First-principles data

Within HSE06+D3(BJ), a (110)-cut slab of zinc sulfide ZnS (thickness of about 10 Å, with substitution of the outermost S by O) is found to have an electron affinity χ of 3.68 eV.
Ge3Si5 [Pm] was studied in MACE-MPA-0 (machine-learned potential), where its bulk modulus K equals 80 GPa.
The (11-20) surface of 2H delafossite CuInO2 (5.0 Å thin film) was studied in DFT-PBEsol, where its mean distance to the closest neighbouring atom equals 1.878 Å, its geometric slab thickness excluding atomic radii equals 3.266 Å and its minimum interatomic distance equals 1.794 Å.
The (001) surface of GeO4Si [P2/c] (7.0 Å thin film) was studied in RPBE, where its calculated bandgap energy equals 2.76 eV.
Within DFT-PBE, a V(N)⁰ center (next to 6 Al) in gallium aluminum nitride GaAl3N4 [R-3m] (32-atom cell, μ_i = μ_i(pure element)) is found to have a formation enthalpy of 5.16 eV.
Within DFT-PBEsol, LuNaSSe [I4_1md] is found to have a calculated minimum vertical band gap of 1.800 eV.
A 2D form of hafnium zirconium sulfide Hf3ZrS12 was studied in PET-OMAD-S+D3(BJ) (machine-learned potential), where its enthalpy of formation equals -1.35 eV atom⁻¹.
Within DFT (r2SCAN), the (001) surface of Mg2ZnSi2 [P2/c] (10.0 Å film) is found to have an electronic density of states near the Fermi level (within about 0.2 eV) of 0.068 states/eV per atom.